Task: estimate the GGA-PBEsol result for W3Ta2 [Fmmm] ((010)-plane biaxial strain: +1.2%).
Answer: electronic DOS in a window of about ±0.2 eV centered on the Fermi energy 0.563 states/eV per atom, strain energy 5.150 meV/atom and average in-plane stress (tensile positive) 4.265 GPa

Q: What does DFT-LDA give for Ta2Hf3 [P3m1]?
A: The electronic DOS in a window of about ±0.2 eV centered on the Fermi energy is 1.378 states/eV per atom.

Task: estimate the r²SCAN result for Cu2Ag2PBr [P4mm] (lattice parameters set to Ag2Cu2PCl values) (remark: doubtful: it relaxed to a cell whose proportions differ from the given one's by over 8%).
Answer: electronic DOS in a window of about ±0.2 eV centered on the Fermi energy 0.110 states/eV per atom

Task: estimate the GGA-PBEsol result for NiPtGe2 [Pmc2_1] (+2.4% uniaxial deformation along [010], cell otherwise fixed).
Answer: electronic DOS in a window of about ±0.2 eV centered on the Fermi energy 0.305 states/eV per atom, strain energy 5.358 meV/atom and axial stress under uniaxial loading (tensile positive) 4.889 GPa

Q: What does DFT-LDA give for SnTiS3Te [P3m1] ((0001)-plane biaxial strain: +0.5%) (remark: doubtful)?
A: The electronic DOS in a window of about ±0.2 eV centered on the Fermi energy is 0.194 states/eV per atom.

Task: estimate the GGA-PBEsol result for ordered Hf0.5Zr0.5 [Pm-3m].
Answer: electronic DOS in a window of about ±0.2 eV centered on the Fermi energy 1.745 states/eV per atom, avg. Fermi velocity v_F 3.911 10⁵ m/s and energy relative to the CuPt-type phase 63.87 meV/atom

Task: estimate the LDA (VWN) result for Sc2RuBiO6 [R3].
Answer: electronic DOS in a window of about ±0.2 eV centered on the Fermi energy 0.498 states/eV per atom, spin polarisation of the electronic states near the Fermi level -90.96 % and highest spin magnetic moment among all atomic sites 0.666 μ_B

Task: estimate the revPBE result for WTi [Cmmm] ((001)-plane biaxial strain: +2%).
Answer: electronic DOS in a window of about ±0.2 eV centered on the Fermi energy 1.387 states/eV per atom, avg. Fermi velocity v_F 3.918 10⁵ m/s, strain energy 11.19 meV/atom and average in-plane stress (tensile positive) 5.234 GPa

Q: What does DFT-LDA give for TaHfSe4 [C2/m] ((001) biaxial strain, ε_∥ = -3%, ε_⊥ = 0)?
A: The electronic DOS in a window of about ±0.2 eV centered on the Fermi energy is 0.354 states/eV per atom.

Q: What does vdW-DF give for Pd2Pt2GeSi3 [Pm] ((001) biaxial strain, ε_∥ = +1%, ε_⊥ = 0)?
A: The electronic DOS in a window of about ±0.2 eV centered on the Fermi energy is 0.285 states/eV per atom.

Task: estimate the GGA-PBEsol result for rock-salt InN (+1.5% [001] uniaxial strain).
Answer: electronic DOS in a window of about ±0.2 eV centered on the Fermi energy 0.026 states/eV per atom, strain energy 1.672 meV/atom and axial stress under uniaxial loading (tensile positive) 2.925 GPa

Task: estimate the r²SCAN result for Nb [Im-3m].
Answer: electronic DOS in a window of about ±0.2 eV centered on the Fermi energy 1.463 states/eV per atom and avg. Fermi velocity v_F 5.768 10⁵ m/s

Q: What does GGA-PBE give for CuNiRu [Fmm2] (at a pressure of 5 GPa)?
A: The electronic DOS in a window of about ±0.2 eV centered on the Fermi energy is 1.395 states/eV per atom and the avg. Fermi velocity v_F is 2.660 10⁵ m/s.

Task: estimate the GGA-PBEsol result for HgNi [Pm-3m].
Answer: electronic DOS in a window of about ±0.2 eV centered on the Fermi energy 0.606 states/eV per atom and avg. Fermi velocity v_F 5.285 10⁵ m/s

Q: What does GGA-PBEsol give for Pb2Si3C3Sn2 [R3m]?
A: The electronic DOS in a window of about ±0.2 eV centered on the Fermi energy is 0.222 states/eV per atom.

Task: estimate the GGA-PBEsol result for Zr2CrB2 [P4/mbm] (+1% biaxial strain in the (001) plane) (remark: not the ground state).
Answer: electronic DOS in a window of about ±0.2 eV centered on the Fermi energy 0.713 states/eV per atom, spin polarisation of the electronic states near the Fermi level -45.39 % and highest spin magnetic moment among all atomic sites 0.970 μ_B

Q: What does GGA-PBE give for Zr5CN4 [R-3m]?
A: The electronic DOS in a window of about ±0.2 eV centered on the Fermi energy is 0.338 states/eV per atom.

Task: estimate the optB88-vdW result for KCuCl3 [Pm-3m].
Answer: electronic DOS in a window of about ±0.2 eV centered on the Fermi energy 0.335 states/eV per atom

Q: What does r²SCAN give for WSnAg2S6 [R3] (remark: doubtful)?
A: The electronic DOS in a window of about ±0.2 eV centered on the Fermi energy is 0.188 states/eV per atom.

Task: estimate the DFT-LDA result for HfZrCN [P4/mmm].
Answer: electronic DOS in a window of about ±0.2 eV centered on the Fermi energy 0.237 states/eV per atom and avg. Fermi velocity v_F 8.444 10⁵ m/s

Task: estimate the GGA-PBEsol result for SrAl4 [I4/mmm] (+1.6% biaxial strain in the (100) plane).
Answer: electronic DOS in a window of about ±0.2 eV centered on the Fermi energy 0.282 states/eV per atom, strain energy 3.395 meV/atom and average in-plane stress (tensile positive) 1.583 GPa

Task: estimate the PBEsol+SOC result for ordered Ta0.5Nb0.5Ru [P4/mmm].
Answer: electronic DOS in a window of about ±0.2 eV centered on the Fermi energy 0.871 states/eV per atom

Q: What does GGA-PBEsol give for SnFe4Ti2C [R-3m] (remark: doubtful)?
A: The electronic DOS in a window of about ±0.2 eV centered on the Fermi energy is 0.371 states/eV per atom.

Task: estimate the r2SCAN+rVV10 result for InAg2Sb [Pmma].
Answer: electronic DOS in a window of about ±0.2 eV centered on the Fermi energy 0.365 states/eV per atom